Calculated properties

a layer of atomic O on the Si-terminated hexagonal MoSi2(10-11) surface, 5.6 O atoms/nm² by RPBE on rescaled rev-vdW-DF2 geometries (remark: the same calculation in rev-vdW-DF2 missed its lab check on pure metals) → mean adsorption energy per O atom (O taken from gaseous H2O minus H2, negative if exothermic) -0.84 eV
a layer of atomic O on the TiN(100) surface, 9.8 O atoms/nm² by rev-vdW-DF2 (remark: this method missed its lab check on pure metals; metastable, as a structure with a displaced host atom lies over 1 eV lower) → mean adsorption energy per O atom (O taken from gaseous H2O minus H2, negative if exothermic) 0.57 eV